Computed values

GaB4N4P (R3m, #160) was studied in PET-MAD-S 1.6 (machine-learned potential), where its Hill-averaged shear modulus GH equals 165.7 GPa, its E_Hill equals 407.6 GPa, its elastic modulus C11 equals 419.4 GPa, its elastic modulus C12 equals 135.7 GPa, its elastic modulus C13 equals 124.5 GPa and its elastic modulus C33 equals 710.6 GPa.